Calculated properties

formula & theory & remark & result \\
\hline
P on S's site in free-standing monolayer 2H-MoS2 & r2SCAN+rVV10 & not checked against measurements & formation energy when neutral (from black P and α-S) 2.07 eV \\
single Hf atom adsorbed on a suspended 2H-WS$_{2}$ monolayer & DFT-HSE06 & the same atoms are lower as another defect; not checked against measurements & formation energy when neutral (from hcp Hf) 4.68 eV \\
Te vacancy filled by SH in a freestanding 2H-MoTe$_{2}$ monolayer & r2SCAN+rVV10 & a lower bound, as the guest's own compounds aren't counted; not checked against measurements & formation energy when neutral (Mo-rich, with S from α-S and H from H2 gas) -0.52 eV; formation energy when neutral (Te-rich, with S from α-S and H from H2 gas) -0.19 eV \\
Nb_W in free-standing monolayer 2H-WSe$_{2}$ & r2SCAN+rVV10 & depends on the cell's size; a carrier spreads over the cell; not checked against measurements & formation energy when neutral (from bcc Nb and bcc W) -0.96 eV \\